Relaxed structures from a DFT study of Ga on As's site near the interface of Al2O3 on As-terminated GaAs(001)

They can include metastable forms and reference structures, such as a clean host or a free molecule. Learned potentials proposed many of the starting structures, and made any amorphous part.

A periodic cell (Al56As55Ga49H4O78, charge +2), relaxed in r2SCAN:
242
Lattice="11.3358 0 0 0 11.3358 0 -0.0883 -0.3394 31.3893" pbc="T T T"
As 9.631 3.43 0.07
As 1.085 6.571 0.231
As 3.565 3.547 0.274
As 7.463 7.261 0.338
H 0.03 5.496 0.439
As 10.047 9.963 0.577
As 4.796 10.151 0.649
As 6.474 0.612 0.886
Ga 0.414 0.405 1.063
Ga 8.512 5.273 1.477
Ga 5.328 2.716 1.737
Ga 2.657 5.327 1.674
Ga 11.249 8.075 1.748
Ga 11.078 2.833 1.862
Ga 5.822 8.172 1.889
Ga 2.865 11.088 1.948
Ga 8.413 10.943 2.107
As 7.014 3.98 3.026
As 9.797 6.691 3.144
As 4.169 6.768 3.058
As 1.357 9.558 3.155
As 4.148 1.223 3.343
As 9.872 1.16 3.293
As 1.328 3.978 3.268
As 7.038 9.533 3.484
Ga 5.596 5.365 4.533
Ga 8.358 2.636 4.636
Ga 2.836 8.139 4.619
Ga 2.688 2.563 4.75
Ga 11.227 5.389 4.654
Ga 8.494 8.063 4.735
Ga 11.289 10.994 4.674
Ga 5.583 11.053 4.74
As 4.196 3.986 6.032
As 1.366 6.776 6.033
As 1.33 1.077 6.104
As 7.036 1.145 6.067
As 9.826 3.961 6.065
As 6.987 6.704 6.067
As 4.157 9.599 6.068
As 9.89 9.562 6.07
Ga 11.234 2.508 7.494
Ga 5.594 2.56 7.478
Ga 8.409 5.333 7.522
Ga 2.782 5.369 7.491
Ga 5.603 8.177 7.48
Ga 11.309 8.174 7.496
Ga 2.759 11.005 7.53
Ga 8.46 11.013 7.473
As 4.206 1.112 8.879
As 9.85 1.086 8.912
As 1.35 3.925 8.873
As 7.008 3.921 8.923
As 4.19 6.782 8.905
As 9.863 6.763 8.876
As 1.359 9.572 8.922
As 7.032 9.596 8.873
Ga 2.779 2.515 10.313
Ga 8.428 2.5 10.338
Ga 11.261 5.332 10.305
Ga 5.613 5.37 10.328
Ga 8.45 8.171 10.309
Ga 5.637 11.039 10.306
Ga 11.266 10.977 10.328
Ga 2.777 8.175 10.355
As 1.369 1.057 11.689
As 4.2 3.955 11.713
As 9.815 3.958 11.725
As 1.355 6.717 11.727
As 7.057 6.753 11.744
As 4.215 9.627 11.703
As 9.837 9.571 11.745
As 7.055 1.079 11.766
Ga 11.23 2.465 13.029
Ga 5.659 2.579 13.12
Ga 11.234 8.096 13.125
Ga 5.657 8.232 13.094
Ga 2.775 5.322 13.18
Ga 2.813 11.025 13.156
Ga 8.464 10.987 13.228
Ga 8.423 5.339 13.258
As 1.34 3.776 14.448
As 9.933 1.096 14.546
As 4.238 1.202 14.502
As 4.268 6.819 14.505
As 1.363 9.503 14.46
As 7.016 9.548 14.626
As 7.014 3.894 14.695
As 9.888 6.732 14.672
Ga 11.211 5.043 15.916
Ga 2.805 8.18 15.922
Ga 0.095 10.978 15.906
Ga 5.641 11.136 15.912
Ga 2.779 2.509 16.014
Ga 5.467 5.318 16.031
Ga 8.523 2.434 16.088
Ga 8.523 8.225 16.124
As 1.892 6.079 17.022
As 9.57 10.142 17.145
As 3.69 10.192 17.154
As 1.837 0.606 17.41
As 7.036 1.015 17.549
As 10.127 3.577 17.503
As 3.678 4.363 17.453
As 7.049 6.683 17.495
H 5.94 2.098 17.746
H 1.406 6.322 18.436
Al 8.71 5.21 18.574
Al 10.088 9.83 19.396
Al 4.275 10.246 19.489
O 9.772 6.104 19.662
Al 6.438 7.388 19.718
O 10.959 8.32 19.956
O 5.108 8.729 20.04
O 5.334 0.276 20.082
O 8.202 4.346 20.149
O 8.466 10.139 20.119
Al 7.301 0.126 20.238
O 2.751 1.998 20.238
O 2.278 7.5 20.24
O 2.618 10.313 20.183
Al 1.502 0.576 20.345
O 5.501 3.233 20.405
Al 1.241 9.076 20.398
O 0.096 10.649 20.407
O 8.29 1.596 20.541
Al 4.463 1.782 20.545
O 5.174 6.251 20.461
O 0.283 1.968 20.581
O 0.389 4.645 20.628
Al 3.981 7.538 20.708
Al 7.27 3.058 20.787
O 2.869 4.697 20.811
Al 1.576 5.93 20.793
O 7.811 7.748 20.756
Al 1.563 3.274 20.907
Al 9.915 4.747 20.892
Al 9.647 7.411 20.891
Al 4.622 4.686 21.108
Al 10.013 1.65 21.258
Al 7.95 9.252 21.805
O 9.723 3.257 22.049
O 9.783 6.047 22.145
O 9.671 8.904 22.148
O 7.235 10.911 22.093
O 1.777 0.604 22.241
O 1.123 9.075 22.185
O 4.401 1.67 22.321
Al 10.994 10.134 22.384
O 10.189 0.409 22.502
O 1.372 6.402 22.528
O 3.811 7.716 22.453
O 7.031 2.88 22.57
O 4.873 4.496 22.829
O 1.509 3.432 22.866
Al 3.4 0.357 22.973
O 4.18 10.225 23.015
Al 2.126 7.954 23.052
O 6.774 8.498 23.106
Al 5.043 8.804 23.189
Al 5.463 2.584 23.396
Al 8.592 3.036 23.388
Al 1.326 1.783 23.515
Al 7.525 0.196 23.73
Al 1.351 5.047 23.667
Al 9.586 5.904 23.857
O 8.635 1.529 24.225
O -0.058 10.362 24.222
O 6.003 0.87 24.336
O 8.545 4.483 24.349
O 8.807 7.359 24.443
Al 10.059 0.406 24.5
O 2.71 1.082 24.462
O 8.698 10.394 24.544
O -0.04 1.816 24.586
Al 4.647 5.022 24.555
O 11.138 5.336 24.627
O 2.798 5.589 24.575
Al 6.858 7.604 24.735
O 2.142 8.623 24.725
O 4.997 3.282 24.917
O 5.073 8.203 24.869
O 6.333 5.891 24.985
Al 9.158 8.873 25.325
Al 0.817 9.59 25.485
Al 3.686 8.839 25.723
Al 7.544 4.855 25.805
Al 5.57 0.27 25.936
O 4.137 10.53 25.978
Al 2.859 0.641 26.153
O 7.612 8.465 26.233
O 10.759 8.749 26.312
Al -0.028 1.995 26.353
Al 10.837 5.082 26.437
Al 2.75 5.929 26.364
O 10.316 0.518 26.511
O 4.187 4.976 26.472
O 9.022 5.592 26.604
Al 4.791 3.341 26.684
O 1.755 10.547 26.676
O 4.466 1.48 26.779
O 1.703 1.961 26.772
O 6.943 -0.05 26.868
O 6.606 3.795 26.934
O 3.238 7.586 26.894
O 10.608 3.449 26.993
O 1.144 5.558 26.95
Al 7.677 8.319 27.955
Al 11.053 8.596 28.142
Al 10.311 0.292 28.278
O 3.761 3.087 28.419
Al 8.855 5.611 28.381
Al 1.725 2.344 28.546
O 7.418 6.657 28.487
Al 1.908 10.559 28.509
Al 6.928 0.13 28.572
O 1.074 7.599 28.623
O 9.35 8.541 28.633
Al 4.447 1.363 28.697
Al 6.848 3.531 28.702
O 10.56 5.505 28.703
Al 3.036 7.613 28.688
O 0.139 10.269 28.703
O 11.211 1.726 28.77
O 2.643 0.801 28.894
O 6.255 1.895 28.92
O 8.521 3.969 28.887
Al 1.053 5.708 28.882
O 5.152 -0.247 28.964
O 2.922 5.831 29.025
O 8.752 -0.044 29.064
Al 10.554 3.512 29.054
O 1.067 3.869 29.148
O 3.058 9.374 29.081
O 7.018 9.451 29.184
O 4.863 7.695 29.278
O 5.675 4.776 29.379
Al 3.913 4.431 29.616
Al 4.848 9.485 29.625
Al 6.113 6.477 29.745
Al 8.7 9.683 29.932
H 6.851 0.393 30.839

A periodic cell (Al56As55Ga49H4O78, charge +2), relaxed in r2SCAN:
242
Lattice="11.3358 0 0 0 11.3358 0 -0.0883 -0.3394 31.3893" pbc="T T T"
As 3.583 3.58 0.298
As 10.173 3.946 0.271
As 1.094 6.564 0.269
H 11.298 5.227 0.425
As 7.478 7.284 0.355
Ga 0.81 0.314 0.458
As 10.134 10.084 0.564
As 4.907 10.19 0.683
As 6.549 0.653 0.927
Ga 8.498 5.392 1.591
Ga 5.352 2.747 1.737
Ga 2.665 5.327 1.715
Ga 11.237 8.137 1.689
Ga 0.064 2.359 1.771
Ga 5.869 8.201 1.917
Ga 3.004 11.085 1.98
Ga 8.503 10.988 2.138
As 7.022 4.011 3.054
As 4.171 6.823 3.066
As 1.348 9.65 3.099
As 1.32 3.921 3.243
As 9.838 6.772 3.186
As 9.83 1.263 3.334
As 4.199 1.274 3.378
As 7.088 9.58 3.495
Ga 5.602 5.424 4.529
Ga 11.257 5.368 4.612
Ga 2.822 8.218 4.576
Ga 11.275 11.09 4.625
Ga 8.363 2.657 4.658
Ga 2.713 2.623 4.754
Ga 8.526 8.129 4.769
Ga 5.626 11.089 4.753
As 4.225 4.032 6.04
As 1.371 6.81 5.989
As 1.345 1.119 6.09
As 7.037 1.195 6.101
As 9.831 4.005 6.069
As 7.005 6.75 6.069
As 4.164 9.639 6.054
As 9.927 9.635 6.074
Ga 5.594 2.599 7.49
Ga 11.244 2.551 7.472
Ga 2.79 5.426 7.461
Ga 8.422 5.375 7.516
Ga -0.01 8.207 7.467
Ga 5.606 8.219 7.463
Ga 2.762 11.048 7.51
Ga 8.475 11.063 7.472
As 1.364 3.969 8.849
As 4.204 1.147 8.876
As 9.87 1.13 8.906
As 7.024 3.959 8.92
As 4.201 6.819 8.89
As 9.877 6.806 8.865
As 1.373 9.601 8.903
As 7.041 9.634 8.858
Ga 8.437 2.534 10.325
Ga 2.778 2.559 10.294
Ga 5.617 5.405 10.309
Ga 11.268 5.369 10.284
Ga 2.786 8.213 10.337
Ga 8.453 8.206 10.285
Ga 11.276 11.009 10.302
Ga 5.642 11.076 10.287
As 1.38 1.085 11.666
As 7.063 1.108 11.748
As 4.209 3.985 11.694
As 9.829 3.986 11.71
As 1.369 6.747 11.71
As 7.066 6.783 11.721
As 9.845 9.602 11.72
As 4.23 9.654 11.685
Ga 11.24 2.487 13.008
Ga 5.665 2.608 13.1
Ga 11.232 8.13 13.099
Ga 5.662 8.252 13.073
Ga 2.824 11.059 13.13
Ga 2.782 5.353 13.162
Ga 8.42 5.365 13.231
Ga 8.467 11.008 13.202
As 1.345 3.801 14.422
As 1.376 9.526 14.422
As 9.924 1.12 14.522
As 4.241 1.233 14.476
As 4.275 6.847 14.487
As 9.891 6.754 14.638
As 7.01 9.582 14.605
As 7.015 3.925 14.671
Ga 5.638 -0.161 15.894
Ga 11.208 5.068 15.89
Ga 2.813 8.217 15.902
Ga 0.132 11.046 15.857
Ga 2.78 2.538 15.989
Ga 5.464 5.342 16.016
Ga 8.52 2.465 16.062
Ga 8.479 8.219 16.089
As 1.888 6.112 16.985
As 9.723 10.006 17.112
As 3.693 10.228 17.137
As 1.844 0.641 17.385
As 3.668 4.394 17.431
As 7.067 1.015 17.514
As 10.136 3.59 17.47
As 7.049 6.681 17.493
H 6.001 2.111 17.731
H 1.394 6.36 18.392
Al 8.706 5.192 18.571
Al 10.045 9.823 19.424
Al 4.251 10.236 19.489
O 9.745 6.089 19.672
Al 6.401 7.373 19.718
O 10.907 8.306 19.946
O 5.069 8.704 19.999
O 5.331 0.259 20.081
O 8.197 4.306 20.124
O 8.414 10.107 20.093
O 2.738 1.954 20.247
O 2.244 7.463 20.22
O 2.579 10.286 20.154
Al 7.275 0.09 20.305
Al 1.489 0.541 20.405
O 5.484 3.217 20.403
O 5.142 6.228 20.443
Al 1.202 9.044 20.379
O 0.069 10.629 20.402
O 8.261 1.567 20.549
Al 4.452 1.762 20.566
O 0.269 1.931 20.595
O 0.365 4.6 20.595
Al 3.95 7.519 20.694
Al 7.253 3.039 20.792
O 2.853 4.655 20.793
Al 1.556 5.881 20.767
O 7.754 7.717 20.785
Al 1.545 3.238 20.914
Al 9.898 4.727 20.9
Al 9.604 7.392 20.902
Al 4.603 4.667 21.12
Al 9.994 1.628 21.272
Al 7.88 9.192 21.869
O 9.703 3.238 22.049
O 9.617 8.872 22.139
O 7.219 10.876 22.116
O 9.75 6.024 22.151
O 1.078 9.025 22.156
O 1.788 0.577 22.271
O 4.403 1.667 22.336
O 3.776 7.678 22.43
Al 10.949 10.089 22.379
O 10.155 0.371 22.49
O 1.333 6.335 22.49
O 7.019 2.876 22.571
O 4.856 4.486 22.84
O 1.494 3.405 22.861
O 4.155 10.204 22.948
Al 3.419 0.354 23.018
Al 2.081 7.877 23.003
O 6.693 8.482 23.169
Al 4.948 8.767 23.262
Al 5.458 2.582 23.425
Al 8.576 3.025 23.398
Al 1.358 1.763 23.542
Al 7.517 0.186 23.749
Al 1.327 5.017 23.669
Al 9.547 5.899 23.869
O 8.644 1.513 24.223
O 11.218 10.298 24.185
O 6.012 0.902 24.341
O 8.509 4.473 24.353
Al 10.053 0.371 24.507
O 2.743 1.098 24.495
O 8.769 7.345 24.461
O -0.027 1.772 24.58
Al 4.617 5.018 24.573
O 11.111 5.314 24.622
O 2.773 5.554 24.567
O 8.666 10.375 24.559
O 2.062 8.426 24.667
Al 6.74 7.625 24.818
O 4.996 3.29 24.945
O 4.931 8.195 24.934
O 6.295 5.892 25.017
Al 9.123 8.847 25.341
Al 0.785 9.469 25.391
Al 7.514 4.849 25.815
Al 3.487 8.96 25.801
O 4.257 10.554 25.943
Al 5.612 0.332 25.969
Al 2.859 0.492 26.177
Al 0.005 1.945 26.34
Al 2.739 5.992 26.345
O 7.579 8.46 26.272
O 10.734 8.712 26.295
Al 10.839 5.07 26.434
O 1.924 10.289 26.388
O 10.326 0.497 26.512
O 4.151 4.993 26.484
O 9.011 5.543 26.618
Al 4.751 3.349 26.718
O 4.467 1.481 26.825
O 1.699 1.8 26.847
O 7.005 0.034 26.883
O 1.14 5.577 26.944
O 10.659 3.417 26.977
O 6.59 3.802 26.965
O 3.181 7.628 26.956
Al 7.725 8.321 27.993
Al 11.132 8.657 28.112
Al 10.354 0.279 28.279
O 3.791 3.105 28.433
Al 8.859 5.57 28.395
O 7.466 6.658 28.534
Al 6.958 0.122 28.592
Al 1.729 2.292 28.59
O 9.412 8.575 28.624
Al 4.456 1.352 28.724
Al 6.849 3.518 28.722
O 10.569 5.457 28.689
O 1.056 7.58 28.684
Al 2.993 7.656 28.747
O 0.22 10.309 28.677
O 11.186 1.732 28.84
O 8.546 3.915 28.928
Al 1.065 5.699 28.865
O 5.175 -0.271 28.96
O 6.266 1.886 28.985
Al 10.577 3.505 28.978
O 8.792 -0.013 29.088
O 2.685 0.842 29.096
O 1.09 3.854 29.124
O 2.919 5.856 29.089
O 7.083 9.469 29.209
O 4.889 7.716 29.278
O 3.025 9.371 29.332
O 5.696 4.788 29.406
Al 3.923 4.449 29.625
Al 1.813 10.654 29.607
Al 4.849 9.487 29.663
Al 6.123 6.494 29.756
Al 8.77 9.704 29.932
H 6.891 0.442 30.871

A periodic cell (Al56As55Ga49H4O78, charge +2), relaxed in r2SCAN:
242
Lattice="11.3358 0 0 0 11.3358 0 -0.0883 -0.3394 31.3893" pbc="T T T"
As 10.419 3.572 0.151
As 1.66 7.252 0.341
As 7.446 7.322 0.316
As 3.554 3.805 0.42
As 9.986 10.224 0.568
As 4.629 10.276 0.673
As 6.396 0.64 0.897
Ga 10.442 1.315 0.961
Ga 1.397 2.671 1.182
Ga 8.529 5.472 1.625
Ga 5.319 2.722 1.833
Ga 0.035 8.371 1.788
Ga 2.585 0.225 1.869
Ga 2.688 5.627 1.894
Ga 5.76 8.303 1.854
Ga 8.301 10.945 2.216
As 7.03 4.059 3.021
As 9.922 6.867 3.121
As 4.261 6.927 3.188
As 1.425 9.809 3.185
As 9.813 1.18 3.308
As 1.418 4.031 3.263
As 4.163 1.273 3.418
As 6.972 9.529 3.537
Ga 8.4 2.692 4.605
Ga 11.259 5.42 4.612
Ga 5.66 5.47 4.594
Ga 2.825 8.324 4.624
Ga 11.307 11.099 4.68
Ga 2.788 2.724 4.799
Ga 8.547 8.156 4.755
Ga 5.598 11.122 4.794
As 1.395 6.844 5.991
As 1.36 1.205 6.094
As 7.073 1.229 6.075
As 9.841 4.039 6.051
As 4.282 4.09 6.105
As 7.06 6.791 6.106
As 4.168 9.694 6.128
As 9.928 9.663 6.09
Ga 5.649 2.62 7.514
Ga 11.262 2.597 7.491
Ga 8.456 5.394 7.543
Ga 2.805 5.472 7.494
Ga 0 8.226 7.481
Ga 5.629 8.259 7.497
Ga 2.755 11.113 7.544
Ga 8.485 11.097 7.488
As 4.226 1.189 8.896
As 9.881 1.166 8.918
As 1.375 4.011 8.873
As 7.053 3.987 8.949
As 9.898 6.832 8.889
As 4.219 6.86 8.921
As 1.374 9.637 8.916
As 7.06 9.674 8.887
Ga 2.793 2.59 10.314
Ga 5.634 5.43 10.332
Ga 11.287 5.399 10.314
Ga 8.47 8.233 10.309
Ga 11.282 11.036 10.323
Ga 5.65 11.104 10.313
Ga 8.46 2.561 10.357
Ga 2.795 8.25 10.357
As 1.387 1.114 11.685
As 4.219 4.016 11.719
As 9.843 4.018 11.738
As 1.378 6.781 11.732
As 7.077 6.812 11.746
As 9.854 9.629 11.746
As 4.232 9.69 11.712
As 7.073 1.136 11.772
Ga 11.246 2.51 13.03
Ga 5.668 2.628 13.121
Ga 11.244 8.148 13.122
Ga 5.666 8.28 13.092
Ga 2.788 5.375 13.18
Ga 8.473 11.032 13.226
Ga 2.822 11.082 13.156
Ga 8.435 5.389 13.259
As 1.357 3.818 14.449
As 9.944 1.136 14.541
As 4.247 1.251 14.508
As 4.279 6.864 14.505
As 1.372 9.551 14.455
As 7.024 9.59 14.624
As 7.024 3.937 14.693
As 9.9 6.777 14.673
Ga 5.646 -0.163 15.908
Ga 11.217 5.077 15.907
Ga 2.807 8.219 15.912
Ga 0.098 11.015 15.902
Ga 2.786 2.548 16.022
Ga 5.469 5.353 16.023
Ga 8.527 2.463 16.079
Ga 8.527 8.262 16.118
As 1.893 6.115 17.016
As 3.692 10.221 17.142
As 9.571 10.179 17.14
As 1.838 0.632 17.411
As 7.039 1.042 17.549
As 10.14 3.594 17.488
As 3.683 4.405 17.456
As 7.051 6.702 17.484
H 5.94 2.122 17.753
H 1.395 6.35 18.428
Al 8.695 5.201 18.547
Al 10.07 9.813 19.382
Al 4.257 10.223 19.476
O 9.751 6.087 19.644
Al 6.413 7.366 19.706
O 10.937 8.3 19.943
O 5.082 8.703 20.031
O 5.319 0.25 20.067
O 8.186 4.314 20.119
O 8.444 10.105 20.106
Al 7.285 0.097 20.221
O 2.732 1.977 20.227
O 2.258 7.478 20.236
O 2.598 10.287 20.168
Al 1.479 0.553 20.318
O 5.481 3.208 20.39
Al 1.221 9.053 20.387
O 0.076 10.624 20.399
O 8.275 1.564 20.538
Al 4.445 1.755 20.521
O 5.154 6.226 20.456
O 0.259 1.943 20.566
O 0.365 4.619 20.617
Al 3.959 7.513 20.704
Al 7.253 3.029 20.762
O 2.843 4.673 20.802
Al 1.551 5.906 20.771
O 7.779 7.719 20.756
Al 1.54 3.246 20.892
Al 9.89 4.718 20.863
Al 9.619 7.39 20.87
Al 4.597 4.657 21.088
Al 9.995 1.622 21.25
Al 7.922 9.219 21.801
O 9.7 3.232 22.041
O 9.739 6.018 22.114
O 9.645 8.87 22.14
O 7.209 10.874 22.078
O 1.749 0.571 22.218
O 1.103 9.046 22.174
O 4.382 1.634 22.298
Al 10.971 10.1 22.367
O 10.169 0.377 22.494
O 7.009 2.852 22.548
O 1.343 6.372 22.511
O 3.786 7.676 22.451
O 4.84 4.456 22.813
Al 3.374 0.32 22.937
O 1.485 3.39 22.851
Al 2.098 7.92 23.042
O 4.153 10.187 22.999
O 6.741 8.464 23.118
Al 5.008 8.766 23.197
Al 5.444 2.545 23.369
Al 8.565 2.998 23.375
Al 1.298 1.74 23.502
Al 1.326 5.007 23.633
Al 7.498 0.154 23.714
Al 9.531 5.866 23.813
O 8.607 1.488 24.21
O 11.245 10.309 24.207
O 5.973 0.827 24.314
O 8.506 4.444 24.349
O 2.696 1.04 24.43
O 8.766 7.306 24.444
Al 10.031 0.36 24.486
Al 4.617 4.975 24.535
O 8.661 10.345 24.527
O -0.059 1.761 24.588
O 11.085 5.276 24.559
O 2.772 5.548 24.556
Al 6.816 7.563 24.741
O 2.106 8.566 24.728
O 5.018 3.248 24.901
O 5.028 8.156 24.878
O 6.289 5.848 24.996
Al 9.117 8.828 25.317
Al 0.773 9.537 25.476
Al 3.64 8.78 25.745
Al 7.504 4.811 25.81
Al 5.539 0.215 25.907
O 4.101 10.48 25.96
Al 2.834 0.575 26.111
O 7.582 8.405 26.243
Al 10.766 4.99 26.329
Al 2.712 5.887 26.343
O 10.716 8.694 26.303
Al -0.053 1.908 26.367
O 10.273 0.433 26.469
O 4.121 4.892 26.472
O 8.991 5.518 26.63
O 1.702 1.908 26.715
Al 4.781 3.28 26.658
O 1.716 10.503 26.658
O 6.909 -0.1 26.839
O 4.441 1.433 26.755
O 1.065 5.502 26.855
O 3.182 7.529 26.924
O 10.562 3.384 26.955
O 6.573 3.76 26.959
Al 7.647 8.231 27.965
Al 10.999 8.521 28.133
Al 10.265 0.2 28.235
O 3.712 2.994 28.444
Al 8.823 5.513 28.417
Al 6.891 0.022 28.547
Al 1.754 2.281 28.469
O 7.371 6.565 28.496
Al 1.855 10.511 28.495
O 11.213 1.639 28.638
O 0.989 7.481 28.613
Al 4.429 1.274 28.662
Al 6.801 3.466 28.726
Al 0.996 5.604 28.712
O 9.313 8.453 28.655
O 0.095 10.189 28.674
O 10.526 5.393 28.769
Al 2.953 7.55 28.754
O 2.619 0.739 28.883
O 6.209 1.824 28.914
O 5.112 11 28.926
O 8.711 -0.112 29.029
Al 10.563 3.412 28.995
O 1.079 3.795 29.04
O 8.478 3.878 28.964
O 2.832 5.744 28.971
O 2.987 9.32 29.065
O 6.987 9.391 29.16
O 4.789 7.632 29.329
O 5.602 4.708 29.422
Al 3.828 4.377 29.577
Al 4.751 9.438 29.674
Al 6.06 6.425 29.769
Al 8.645 9.615 29.949
H 6.841 0.405 30.866
H 0.622 5.886 31.085

A periodic cell (Al56As55Ga49H4O78, charge +1, net moment 1 μB), relaxed in r2SCAN:
242
Lattice="11.3358 0 0 0 11.3358 0 -0.0883 -0.3394 31.3893" pbc="T T T"
As 9.937 3.988 0.195
As 1.07 6.567 0.237
As 7.46 7.299 0.291
As 3.683 3.576 0.368
H 11.288 5.433 0.416
As 10.308 10.213 0.398
As 4.896 10.129 0.659
Ga 1.929 1.748 0.775
As 6.576 0.577 0.869
Ga 8.471 5.465 1.567
Ga 11.218 8.265 1.623
Ga 11.243 2.644 1.712
Ga 2.628 5.383 1.769
Ga 2.929 11.134 1.77
Ga 5.436 2.604 1.866
Ga 5.891 8.234 1.884
Ga 8.62 10.918 1.977
As 7.066 4.015 3.044
As 4.221 6.823 3.052
As 9.879 6.815 3.136
As 1.438 9.626 3.056
As 9.905 1.232 3.222
As 1.311 3.995 3.294
As 4.19 1.169 3.394
As 7.16 9.609 3.43
Ga 5.629 5.409 4.52
Ga 2.822 8.234 4.538
Ga 0.031 11.064 4.541
Ga 8.46 2.623 4.599
Ga 11.273 5.458 4.646
Ga 2.748 2.613 4.731
Ga 8.559 8.145 4.728
Ga 5.687 11.084 4.74
As 4.248 4.025 6.031
As 9.867 4.011 6.046
As 1.421 6.841 6.016
As 7.039 6.759 6.04
As 4.212 9.625 6.03
As 9.974 9.654 6.028
As 1.367 1.116 6.065
As 7.104 1.196 6.074
Ga 5.637 8.215 7.448
Ga 11.278 2.548 7.455
Ga 5.645 2.591 7.463
Ga 2.816 5.418 7.46
Ga 8.45 5.375 7.491
Ga 0.021 8.236 7.459
Ga 2.808 11.043 7.475
Ga 8.525 11.061 7.451
As 9.905 6.814 8.848
As 7.078 9.635 8.845
As 4.241 1.147 8.859
As 9.9 1.132 8.905
As 1.389 3.963 8.85
As 7.051 3.964 8.911
As 4.231 6.818 8.89
As 1.408 9.62 8.901
Ga 2.811 2.548 10.285
Ga 8.466 2.537 10.319
Ga 5.646 5.402 10.307
Ga 11.293 5.371 10.271
Ga 2.812 8.211 10.329
Ga 8.484 8.206 10.28
Ga -0.027 11.014 10.304
Ga 5.673 11.07 10.274
As 1.403 1.092 11.679
As 7.085 1.11 11.749
As 4.231 3.984 11.7
As 9.851 3.994 11.712
As 1.385 6.75 11.709
As 7.091 6.787 11.729
As 9.869 9.605 11.727
As 4.25 9.661 11.687
Ga 11.255 2.492 13.015
Ga 5.683 2.601 13.104
Ga 11.257 8.124 13.105
Ga 5.683 8.258 13.075
Ga 2.841 11.053 13.137
Ga 2.797 5.347 13.158
Ga 8.449 5.367 13.239
Ga 8.489 11.013 13.207
As 1.361 3.802 14.443
As 1.384 9.531 14.446
As 9.953 1.12 14.538
As 4.261 1.227 14.499
As 4.291 6.843 14.492
As 7.036 9.573 14.617
As 7.036 3.918 14.684
As 9.908 6.759 14.666
Ga 11.225 5.066 15.908
Ga 2.821 8.199 15.902
Ga 0.111 10.998 15.898
Ga 5.656 11.154 15.908
Ga 2.796 2.529 16.008
Ga 5.481 5.336 16.017
Ga 8.537 2.453 16.08
Ga 8.536 8.247 16.115
As 1.909 6.1 17.013
As 9.589 10.156 17.148
As 3.7 10.206 17.151
As 1.848 0.622 17.41
As 3.695 4.385 17.449
As 10.137 3.598 17.5
As 7.054 6.697 17.5
As 7.046 1.028 17.555
H 5.948 2.109 17.755
H 1.429 6.348 18.428
Al 8.7 5.206 18.578
Al 10.066 9.815 19.402
Al 4.251 10.232 19.49
O 9.748 6.092 19.687
Al 6.413 7.373 19.724
O 10.93 8.306 19.974
O 5.078 8.712 20.047
O 5.311 0.261 20.086
O 8.183 4.323 20.149
O 8.44 10.117 20.124
Al 7.28 0.109 20.237
O 2.592 10.295 20.186
Al 1.475 0.562 20.348
O 2.724 1.985 20.253
O 2.247 7.481 20.259
O 5.475 3.217 20.414
Al 1.213 9.062 20.41
O 0.072 10.634 20.416
O 5.147 6.236 20.472
O 8.268 1.576 20.556
Al 4.437 1.764 20.551
O 0.255 1.952 20.592
O 0.36 4.628 20.646
Al 3.952 7.523 20.719
Al 7.246 3.039 20.79
O 2.839 4.68 20.827
Al 1.546 5.912 20.815
O 7.779 7.729 20.775
Al 1.534 3.257 20.924
Al 9.886 4.73 20.908
Al 9.618 7.396 20.913
Al 4.594 4.669 21.116
Al 9.988 1.63 21.272
Al 7.917 9.234 21.819
O 9.695 3.236 22.064
O 7.208 10.892 22.099
O 1.743 0.588 22.248
O 9.751 6.026 22.166
O 9.64 8.886 22.164
O 1.095 9.058 22.198
O 4.37 1.651 22.327
Al 10.966 10.113 22.402
O 10.162 0.387 22.515
O 1.337 6.381 22.55
O 3.777 7.695 22.464
O 7.001 2.859 22.574
O 4.84 4.474 22.838
O 1.469 3.413 22.887
Al 3.365 0.34 22.98
O 4.146 10.208 23.006
Al 2.092 7.933 23.068
O 6.735 8.484 23.121
Al 5.003 8.787 23.203
Al 5.433 2.562 23.4
Al 8.559 3.01 23.399
Al 1.284 1.759 23.529
Al 7.49 0.168 23.741
Al 1.309 5.028 23.695
Al 9.547 5.88 23.88
O 8.599 1.501 24.234
O 11.249 10.338 24.24
O 5.966 0.847 24.341
O 8.501 4.458 24.357
Al 10.02 0.374 24.524
O 2.673 1.061 24.469
O 8.761 7.334 24.455
O 11.255 1.785 24.602
Al 4.608 4.995 24.566
O 2.766 5.563 24.594
O 8.662 10.363 24.553
O 11.098 5.323 24.656
Al 6.814 7.581 24.748
O 2.102 8.593 24.742
O 4.964 3.254 24.922
O 5.026 8.178 24.878
O 6.286 5.866 24.993
Al 9.112 8.842 25.349
Al 0.774 9.557 25.512
Al 3.643 8.81 25.745
Al 7.498 4.831 25.814
Al 5.53 0.244 25.942
O 4.102 10.504 25.966
Al 2.817 0.599 26.156
O 7.56 8.437 26.244
O 10.714 8.711 26.322
Al 11.252 1.954 26.371
Al 2.719 5.898 26.389
O 10.262 0.48 26.523
O 4.15 4.935 26.489
Al 10.798 5.077 26.481
O 8.965 5.564 26.612
Al 4.754 3.302 26.689
O 1.734 10.508 26.691
O 4.416 1.449 26.785
O 1.65 1.912 26.781
O 6.903 -0.076 26.867
O 6.564 3.767 26.943
O 3.206 7.554 26.915
O 10.562 3.423 26.989
O 1.12 5.52 26.969
Al 7.624 8.275 27.969
Al 10.997 8.556 28.17
Al 10.244 0.237 28.307
O 3.698 3.039 28.432
Al 8.796 5.589 28.392
Al 1.668 2.307 28.541
O 7.337 6.602 28.471
Al 1.865 10.516 28.542
Al 6.892 0.057 28.58
O 10.519 5.478 28.645
O 1.036 7.567 28.635
O 9.291 8.465 28.635
Al 4.407 1.321 28.708
Al 6.805 3.495 28.709
Al 3.001 7.585 28.715
O 0.097 10.233 28.67
O 11.127 1.704 28.767
O 2.582 0.776 28.935
O 6.206 1.863 28.917
O 8.489 3.923 28.893
Al 1.014 5.684 28.926
O 5.104 -0.287 28.951
Al 10.496 3.488 28.996
O 2.887 5.789 29.035
O 8.686 -0.118 29.07
O 1.015 3.828 29.148
O 3.029 9.343 29.102
O 6.949 9.403 29.181
O 4.81 7.646 29.299
O 5.619 4.722 29.409
Al 3.854 4.382 29.605
Al 4.842 9.445 29.653
Al 6.062 6.437 29.771
Al 8.648 9.577 30.027
H 6.797 0.508 30.8
